Calculated properties

* VRh (space group P4/mmm), at 9 GPa: AM05 density of states within about 0.2 eV of the Fermi level 1.030 states/eV per atom, mean Fermi velocity 4.627 10⁵ m/s
* TaCo₂ (space group Fd-3m), lattice fixed to that of PuCo₂: LDA density of states within about 0.2 eV of the Fermi level 1.603 states/eV per atom, spin polarisation near the Fermi level -21.84 %, largest spin moment on one atom 0.386 μB
* L10 AuCu (space group P4/mmm), -1.5% biaxial strain in the (100) plane: PBEsol density of states within about 0.2 eV of the Fermi level 0.297 states/eV per atom, mean Fermi velocity 10.98 10⁵ m/s, energy relative to the unstrained cell 4.308 meV/atom, mean in-plane stress, positive in tension -2.259 GPa
* Ta₂Si₃ (space group C2/m): optB88-vdW density of states within about 0.2 eV of the Fermi level 0.223 states/eV per atom